Simulation summary

bare TiN(100), reaction Ru(EtCp)(NC4H4) → C11H12NRu* + H* (by C-H scission, on the surface's metal atoms; Ru(EtCp)(NC4H4) = (ethylcyclopentadienyl)(pyrrolyl)ruthenium) at a full inhibitor layer of acetic acid (bound by AcOH → C2H3O2* + ½ H2; 5.6 per nm²), less one molecule per cell,, 1.78 nm² cell, gas at 10 Pa; transition-state theory on optB88-vdW//r2SCAN+rVV10 (remark: not checked against measurements; from a constrained structure, not a true saddle; with estimated vibrations); log10 of the reaction probability per collision (250 °C) -7.0
clean W(110), reaction Mo(PhEt)2 → C16H19Mo* + H* (by C-H scission; Mo(PhEt)2 = bis(ethylbenzene)molybdenum) at a full inhibitor layer of aniline (bound by aniline → C6H6N* + ½ H2; 2.7 per nm²), less one molecule per cell,, 10 Pa gas pressure, 1.48 nm² cell; transition-state theory on rev-vdW-DF2//r2SCAN+rVV10 (remark: not checked against measurements; a structure isn't fully relaxed; with estimated vibrations); log10 of the reaction probability per collision (250 °C) 0.0
clean Ru(0001), reaction RuO4 → RuO3* + O* at a full inhibitor layer of ethanethiol (bound by EtSH → C2H5S* + ½ H2; 6.3 per nm²), 10 Pa gas pressure, 1.57 nm² cell; transition-state theory on optB88-vdW//r2SCAN+rVV10 (remark: not checked against measurements; each molecule is taken to wait as the bound ion; from a constrained structure, not a true saddle; the inhibitors move aside, over an unknown barrier; the rate leaves out the wait in a deeper state, so may be far too fast; the top may be a constrained point on the way into the layer; with estimated vibrations); log10 of the reaction probability per collision (250 °C) -1.5
θ-phase TaN(0001) capped by one monolayer of NH in the next N positions, reaction N-H* + MoO2Cl2 → N-MoO2Cl* + HCl, 10 Pa gas pressure, 0.89 nm² cell; transition-state theory on rev-vdW-DF2//r2SCAN+rVV10 (remark: this method missed its lab check on sticking probabilities; its electronic state is in doubt; with estimated vibrations); log10 of the reaction probability per collision (250 °C) -7.8
clean Cu(111), reaction [C6H6N]* + Cu(hfac)2 → hfac* + [C6H6N]Cu(hfac) (Cu(hfac)2 = bis(hexafluoroacetylacetonato)copper) at a full inhibitor layer of aniline (bound by aniline → C6H6N* + ½ H2; 5.4 per nm²), less one molecule per cell,, 10 Pa gas pressure, 1.48 nm² cell; transition-state theory on optB88-vdW//r2SCAN+rVV10 (remark: not checked against measurements; a surface atom is drawn up, over an unknown barrier; no saddle was found; the products lie above the transition state; with estimated vibrations); log10 of the reaction probability per collision (250 °C) -18.1
Si(100)-(2×1), with one Cl on each dimer atom, reaction RuO4 → RuO3* + O* (opening one of the surface's Si-Si bonds, with one of its O inserted into a bond of the surface), 1.18 nm² cell, gas at 10 Pa; transition-state theory on HSE06-D3(BJ)//r2SCAN+rVV10 (remark: r2SCAN+rVV10 missed its lab check on sticking probabilities; a higher saddle may lie on the way; a lower, reacted state exists; a structure isn't fully relaxed); log10 of the reaction probability per collision (250 °C) 0.0
clean Ta(110), reaction MoF6 → MoF4* + F* + F*, 10 Pa gas pressure, 1.23 nm² cell; transition-state theory on optB88-vdW//r2SCAN+rVV10 (remark: r2SCAN+rVV10 missed its lab check on sticking probabilities; an upper limit; no saddle was found); log10 of the reaction probability per collision (250 °C) 0.0
amorphous Al2O3 with 7.2 F per nm², reaction Mo(PhEt)2 → Mo(PhEt)* + PhEt (Mo(PhEt)2 = bis(ethylbenzene)molybdenum), 2.22 nm² cell, gas at 10 Pa; transition-state theory on optB88-vdW//r2SCAN+rVV10 (remark: r2SCAN+rVV10 missed its lab check on sticking probabilities; a higher saddle may lie on the way; a lower path may exist; a structure isn't fully relaxed; one patch of a glass that a learned potential made; the saddle covers only part of the step; the slab has a lower form); log10 of the reaction probability per collision (250 °C) -12.6